First-principles data

Calculations on tricarbonyl(trimethylenemethane)ruthenium adsorbed on a full inhibitor layer of acetic acid (bound by AcOH → C2H3O2* + ½ H2; 7.4 per nm²), less one molecule per cell, on clean W(110) (simulation cell cross-section 1.48 nm²) with r²SCAN+rVV10 yield a shortest O–H distance between the molecule and an inhibitor (O in the molecule, H in the inhibitor) of 2.67 Å, a height of the precursor Ru atom above the topmost heavy atom of the undisturbed layer of 4.1 Å and a Bader net charge of the adsorbate of -0.01 e.
Calculations on bis(acetylacetonato)dioxomolybdenum adsorbed on a full inhibitor layer of aniline (bound by aniline → C6H6N* + ½ H2; 2.6 per nm²) on bare Mo(110) (1.54 nm² cell) with r²SCAN+rVV10 yield a shortest O–H distance between the molecule and an inhibitor (O in the molecule, H in the inhibitor) of 2.05 Å, a height of the precursor Mo atom above the topmost heavy atom of the undisturbed layer of 3.0 Å and a Bader net charge of the adsorbate of -0.35 e.
With r²SCAN+rVV10, we obtain for MoO2Cl2 adsorbed on a full inhibitor layer of acetylacetone (enol) (bound by Hacac → C5H7O2* + ½ H2; 3.4 per nm²) on pristine TiN(100) (simulation cell cross-section 1.78 nm²) (remark: the adsorbed precursor is ionized, so this holds only at about one per cell) a shortest O–H distance between the molecule and an inhibitor (O in the molecule, H in the inhibitor) of 2.27 Å, a height of the precursor Mo atom above the topmost heavy atom of the undisturbed layer of 2.8 Å and a Bader net charge of the adsorbate of -0.67 e.
With r²SCAN+rVV10, we obtain for RuO4 adsorbed on a full inhibitor layer of methanesulfonic acid (bound by MeSO3H → CH3SO3* + ½ H2; 5.7 per nm²) on clean Ru(0001) (simulation cell cross-section 1.57 nm²) (remark: the adsorbed precursor is ionized, so this holds only at about one per cell) a shortest O–H distance between the molecule and an inhibitor (O in the molecule, H in the inhibitor) of 2.15 Å, a height of the precursor Ru atom above the topmost heavy atom of the undisturbed layer of 2.3 Å and a Bader net charge of the adsorbate of -0.78 e.